Calculated properties

hybrid DFT (HSE06) gives interstitial C close to the interfaces between SiO2 and both polar basal faces of 4H-SiC (model 3) (0.6 Å deep in amorphous SiO2 (interface 2, C-face 4H-SiC(000-1)/SiO2), Q = +2: 1 C, 1 O, Q = -2: 1 C, 1 H, 1 O, 1 Si) (remark: one site in one model; a charge may be bound only by the small cell; this method missed its lab check) a C-13 A_iso for the atom with the most unpaired spin in the -1 charge state of 38.7 MHz.